DFT results

rhombohedral GaSn6Te8(01-12) surface (space group R-3) / r2SCAN+rVV10 / surface energy σ 0.3 J m-2
KSc4Te6 (space group Cmcm) / r2SCAN+rVV10 / net magnetization 0.0 Bohr magnetons per atom
tetragonal Ag4Zn7In4GeTe16 (space group I-4) / HSEsol / cell volume per atom 31 Å^3/atom
tetragonal KLaS4 (space group P4/nbm) / r2SCAN+rVV10 / D_calc 3.42 g/cc / energy above the lowest-energy combination of other phases 17 meV/atom / cohesive energy E_c 4.38 eV atom⁻¹
kesterite Ag2ZnSiSe4 / DFT (r2SCAN) / cell volume per atom 24 Å^3/atom
orthorhombic Ti4Ni2P3 (space group Amm2) / DFT (r2SCAN) / K_0 187 GPa
orthorhombic ZnGeN2 / DFT (PBEsol) / heat of formation -0.3 eV atom⁻¹
PdSn (space group Pnma) / DFT (r2SCAN) / formation energy E_f of the most favorable swap defect between two different elements 2.20 eV
tetragonal MnAl2Si(111) surface (space group P4_2/mnm) / DFT (r2SCAN) / r2SCAN-calculated energy of nondissociative adsorption of CH4 -0.19 eV
orthorhombic CuCd6 (space group Cmcm) / DFT (r2SCAN) / cell volume per atom 20 Å^3/atom
orthorhombic FeCo2B(110) surface (space group Pnma) / DFT (r2SCAN) / workfunction 4.9 eV
orthorhombic Pb5Bi3(211) surface (space group Amm2) / r2SCAN+rVV10 / surface energy σ 0.4 J m-2